CaGaP in P4/nmm, no. 129, (001) face; r2SCAN; E_vac − EF: 3.86 eV
PrMgGe in I4/mmm, no. 139, (001) face; r2SCAN; E_vac − EF: 2.75 eV